Computed values

At the r2SCAN level, MgScRh (I4mm) (remark: doubtful) shows a room-temperature resistivity of 26.2 μΩ·cm.

At the MACE-MPA-0 (machine-learned potential) level, TaPd4 (I4/m) shows a lowest zone-centre optic mode frequency (negative when imaginary) of 98.98 1/cm.

At the r²SCAN-L level, CsVOBrCl3 (P1) shows an atomic volume of 27.9 A^3/atom.

At the PET-MAD-S 1.6 (machine-learned potential) level, hexagonal tungsten carbide (+3% biaxial strain parallel to (11-20)) shows a lowest zone-centre optic mode frequency (negative when imaginary) of 523.0 1/cm.